{"compound": "wurtzite AlN with 25% Mg and 12.5% V on the cation sublattice", "system": "stress-free, one quasi-random Al30Mg12V6N48 cell", "method": "r2SCAN+rVV10", "remark": "the gap is narrow, which makes responses unsure", "mean Born effective charge of N (perpendicular to c) [e]": -2.55, "mean Born effective charge of N (along c) [e]": -2.75}
{"compound": "ZnInGaO4", "space_group": "R3m", "system": "Sc on Zn's site, ordered model, charge +1", "method": "r²SCAN", "distance from Sc to O (the 3 nearest O) [Å]": 2.01, "stretching force constant between Sc and O (the 3 nearest O) [eV/Å²]": 9.2, "distance from Sc to O (the 4th nearest O) [Å]": 2.02, "stretching force constant between Sc and O (the 4th nearest O) [eV/Å²]": 8.1, "distance from Sc to O (the 5th nearest O) [Å]": 2.31, "stretching force constant between Sc and O (the 5th nearest O) [eV/Å²]": 0.7}
{"compound": "one extra H2O molecule (intact or dissociated into two OH groups) in amorphous In-Ga-Zn-O (In:Ga:Zn = 4:2:3)", "system": "at a site beside a void where it rests at charge 0 as two hydroxyls, with O bonded to In at 2.21 Å, In at 2.24 Å, Zn at 2.44 Å, and O bonded to In at 2.17 Å, In at 2.21 Å", "method": "HSE06 (relaxed in HSE06)", "remark": "a learned potential made the glass; not checked against measurements, and a related check on crystals missed; one site in one model", "energy as two hydroxyls less that as the whole molecule [eV]": -0.36}
{"compound": "gas-phase reaction SnCl4(SMe2) → SnCl4 + Me2S", "method": "ωB97M-V//PBE0-D3(BJ)", "remark": "not checked against measurements", "bond dissociation enthalpy at 298 K [kJ/mol]": 46.2, "Gibbs energy of reaction at 298 K and 1 bar [kJ/mol]": 1, "Gibbs energy of reaction at 500 K and 1 bar [kJ/mol]": -31, "Gibbs energy of reaction at 700 K and 1 bar [kJ/mol]": -62}
{"compound": "V_N at a (21-30) 180° domain wall in wurtzite GaN", "system": "an IDB* with a kink every 2½ cells, whose step moves those kinks, charge +1, one defect per 87 Å² of wall", "method": "r2SCAN+rVV10", "remark": "not checked against measurements; uncorrected for its images' field, which can attract the wall", "binding energy to the wall (positive if they attract) [eV]": 0.315, "size of its energy difference between the two domains [eV]": 0.000}
{"compound": "p(2×2) asymmetric-dimer phase of bare Si(100)", "system": "band of the Si-N stretch of N bonded to two C, Hf and Si (mixed with the skeletal bend at N bonded to two C, Hf and Si; one mode per cell) at the reacting site after the step Hf(NEtMe)4 → Hf(NEtMe)3* + NEtMe*, 1.2 nm² cell", "method": "GGA-PBEsol", "remark": "the product may have lower forms", "mean length of the stretching bonds [Å]": 1.873}
{"compound": "reaction Ti(CH3NCH2)(N(CH3)2)Cl2* → Ti(N(CH3)2)Cl2* + CH3NCH2* on Al-terminated Al3Ti(110)", "method": "harmonic transition-state theory on RPBE//rev-vdW-DF2", "log10 of the forward rate constant in s⁻¹ (200 °C)": 10.6, "log10 of the forward rate constant in s⁻¹ (300 °C)": 11.1, "log10 of the forward rate constant in s⁻¹ (400 °C)": 11.5, "log10 of the backward rate constant in s⁻¹ (300 °C, per site at unit coverages)": 10.6}
{"compound": "HF adsorbed on AlN(0001), with OH on three in four of the top Al atoms and H2O on the rest", "system": "coverage 1.00 per nm², reacted: split into F (unbound) and H (on O), 1 F-H bond opened", "method": "RPBE-D3//r2SCAN+rVV10", "remark": "not checked against measurements; the slab has an unscreened polarization field; the surface is metastable, as it has a lower form; other products may be lower", "reactive adsorption energy from the gas (negative if exothermic) [eV]": -0.74}